crystal & case & functional & remark & C_Q(⁶⁷Zn) [MHz] \\
\hline
amorphous InGaZnO$_4$ (a-InGaZnO$_4$) & Zn atom (bonded to 4 O at 1.94 to 1.99 Å), sample 5, generated by quenching, no defect introduced & LAK on r²SCAN geometries & such values missed their lab check; a learned potential made the glass & 24.6 \\